Computed values

| Crystal | Space group | Case | Method | Remark | Mean electronic relative permittivity | Long-wavelength refractive index (mean over directions) |
|---|---|---|---|---|---|---|
| SrCaYAgSe4 | P2/m | -1.6% biaxial strain in the (001) plane | PBEsol | doubtful | 7.412 | 2.723 |
| LiSiNO | Pmmn | - | LDA | - | 4.058 | 2.014 |